GGA-PBEsol gives the (010) surface of OsSe2 (space group Pnnm) (8.9 Å film) a surface energy σ of 1.41 J/m².

optB88-vdW gives a (010)-oriented surface of Si$_{4}$TiZr (space group P2$_{1}$/m) (film thickness 7.3 Å) (remark: doubtful: it includes the strain energy of another functional's geometry) a surface energy σ of 1.66 J/m².